DFT results

r2SCAN run on monoclinic gallium(III) sulfide (Cc, #9) (remark: doubtful) finished: hole effective mass m_h* harmonically averaged over directions = 0.897 m₀
r2SCAN run on tetragonal ordered Zr0.5Hf0.5N (P4/mmm, #123), constrained to the ZrTiN2 lattice finished: density of states within about 0.2 eV of the Fermi energy = 0.271 states/eV per atom, mean carrier speed at the Fermi energy = 11.31 10⁵ m/s
HSEsol run on rock-salt sodium fluoride (Fm-3m, #225) finished: calculated direct band gap = 8.392 eV; vs observed: band gap 12.0 eV (NaCl structure, approximate value)
HSE06 run on hexagonal SnMoSe4 (P-6m2, #187) finished: calculated band gap E_g = 0.00 eV
r2SCAN run on monoclinic Co4NiSi10 (C2/m, #12), uniaxial [010] strain of -2.4% finished: density of states within about 0.4 eV of the Fermi energy = 0.261 states/eV per atom, E_strained − E_unstrained = 5.113 meV/atom, uniaxial stress σ (positive in tension) = -5.174 GPa
WC run on cubic Li2VNbO6 (Fm-3m, #225) finished: calculated direct band gap = 0.559 eV
AM05 run on zinc-blende SiGe (F-43m) finished: B_0 = 80 GPa
PBE run on tetragonal LiVO2 (I4_1/amd, #141) finished: density of states within about 0.4 eV of the Fermi energy = 0.508 states/eV per atom, largest atomic spin magnetic moment = 1.520 μB
LDA run on rhombohedral PZT 50/50 (R3m, #160), +1.6% biaxial strain in (0001), no Poisson relaxation (remark: doubtful) finished: electron effective mass m* = 1.45 m₀
LDA run on orthorhombic ordered Hf0.25Ti0.75N (Cmmm, #65) finished: density of states within about 0.2 eV of the Fermi energy = 0.406 states/eV per atom
LDA run on rutile tin dioxide, under +3.6% shear between [001] and [100] (remark: without LO-TO splitting) finished: highest-frequency Γ mode without LO–TO splitting = 750 cm-1; vs observed: unstrained SnO2 (rutile, P42/mnm): highest zone-centre phonon 777 cm⁻¹ (single crystal, B2g mode)
PBE run on orthorhombic ordered Zr0.75Hf0.25O2 (Amm2, #38), uniaxial [100] strain of -3% finished: average volume per atom = 11.4 A^3/atom